We ran r²SCAN+rVV10 on the (21-30) surface of CsBiTe2 in P63/mmc and found that its surface energy is 0.36 J/m².

We ran r2SCAN meta-GGA on the (10$\bar{1}$0) face of ScTi$_{2}$GeN$_{2}$ in P6$_{3}$/mmc, no. 194 and found that its surface energy is 1.49 J/m².

When the (001) surface of GeAs in C2/m is calculated with r2SCAN meta-GGA, the surface energy is 0.03 J/m².

We ran r2SCAN meta-GGA on the (131) surface of YNi4Sn in Cmmm (no spin) and found that its surface energy is 1.64 J/m².

We ran r²SCAN+rVV10 on the (011) face of Ta$_{2}$FeCoGeSb in I2$_{1}$2$_{1}$2$_{1}$, no. 24 (NM calculation) and found that its surface energy is 2.71 J/m².

We ran r²SCAN+rVV10 on the (01$\bar{1}$4) face of cerium thorium oxide CeThO$_{4}$ in P$\bar{3}$m1, no. 164 and found that its surface energy is 1.31 J/m².

We ran r2SCAN meta-GGA on the (331) face of intermetallic ScVRu$_{2}$ in Fm$\bar{3}$m, no. 225 and found that its surface energy is 2.58 J/m².

When the (120) face of orthorhombic YFO is calculated with r²SCAN+U, the surface energy is 1.54 J/m².

We ran r2SCAN meta-GGA on the (011) face of scandium indium oxide Sc$_{3}$InO$_{6}$ in Pcca, no. 54 and found that its surface energy is 1.39 J/m².

We ran DFT (PBEsol) on the (20$\bar{1}$) face of Zr$_{2}$ON$_{2}$ in C2/c, no. 15 and found that its surface energy is 1.47 J/m².

When the (210) face of tungsten silicide WSi in P2$_{1}$3, no. 198 is calculated with r2SCAN meta-GGA, the surface energy is 2.53 J/m².

When the (10$\bar{1}$) face of intermetallic Y$_{9}$Co$_{8}$Al$_{7}$ in Pm, no. 6 is calculated with r2SCAN meta-GGA, the surface energy is 1.32 J/m².